[PBEsol] MgNiP2O7 in C2, no. 5, As_O (site 1 of 4), 1/21 substitution (remark: doubtful: two programs disagree under PBEsol): calculated HOMO-LUMO energy gap ΔE_HL = 0.576 eV
[HSE06] alpha-PbO2 in Pbcn: calculated HOMO-LUMO energy gap ΔE_HL = 0.181 eV
[HSE06] Cs2Ni3S4 in P6_3/mmc, no. 194, Bi_Ni, 1/12 substitution: calculated HOMO-LUMO energy gap ΔE_HL = 0.000 eV
[HSE06] Ag4InBi in F-43m, no. 216, Pb_In, 1/4 substitution: calculated HOMO-LUMO energy gap ΔE_HL = 0.000 eV
[HISS] Cs2RhF4Cl2 in I4/mmm, no. 139, neutral Cl_i, supercell size: 36 atoms: calculated HOMO-LUMO energy gap ΔE_HL = 1.696 eV, M_tot per cell = 3 μB, largest atomic spin magnetic moment = 0.752 μB
[SG4] InGa5PSb5 in P3m1, no. 156, Si_Ga (site 1 of 5), 1/20 substitution: calculated HOMO-LUMO energy gap ΔE_HL = 0.000 eV
[r2SCAN] ZnSnAsSb in I2_12_12_1, no. 24, Ag_Zn, 1/10 substitution: calculated HOMO-LUMO energy gap ΔE_HL = 0.000 eV
[AM05] In8P7Sb in R3m, no. 160, neutral Sb_In (site 7 of 8), supercell size: 48 atoms: calculated HOMO-LUMO energy gap ΔE_HL = 0.025 eV
[rev-vdW-DF2] SnGe7Se8 in Pm, no. 6, neutral V_Ge (site 1 of 7), supercell size: 32 atoms (remark: doubtful: the cells may differ in a second way, such as a distortion that only some of them made, so their differences needn't come from the stated change): calculated HOMO-LUMO energy gap ΔE_HL = 0.000 eV
[PBEsol] PbSnS2 in P1, Br substituting for S (site 2 of 6), 1 in 12: calculated HOMO-LUMO energy gap ΔE_HL = 0.000 eV
[r2SCAN] BeCu2SiTe4 in I-42m, no. 121, Zn_Cu, 1/8 substitution: calculated HOMO-LUMO energy gap ΔE_HL = 0.000 eV
[HSE06] Sr2Au2PAs in P-6m2, neutral P-on-As antisite, 24-atom cell: calculated HOMO-LUMO energy gap ΔE_HL = 0.000 eV
[r2SCAN] Ag3PSe4 in Pmn2_1, no. 31, Si_Se (site 1 of 3), 12.5% Si substitution: calculated HOMO-LUMO energy gap ΔE_HL = 0.000 eV
[LDA] half-Heusler VRuSb, Mn_Ru, 1/8 substitution (remark: doubtful: the moment doesn't fit the electron count, so bands are partly filled on this k-mesh): calculated HOMO-LUMO energy gap ΔE_HL = 0.000 eV
[HSE06] Hg4SSe2Te in Pmm2: calculated HOMO-LUMO energy gap ΔE_HL = 0.000 eV
[LDA] Ga7PAs2Sb4 in Imm2, no. 44, S_As (site 2 of 2), 1/4 substitution: calculated HOMO-LUMO energy gap ΔE_HL = 0.000 eV